DFT results

Within r2SCAN meta-GGA, Zn segregated at the Σ3 (112)[11̄0] symmetric tilt grain boundary in fcc Rh (energetically preferred site, 0.71 nm² of boundary area per solute atom) is found to have a shortest Zn-Rh distance from the solute of 2.58 Å, a net Bader charge of the Zn solute of 0.47 e and a volume of the Voronoi polyhedron around the Zn solute of 13.8 Å3.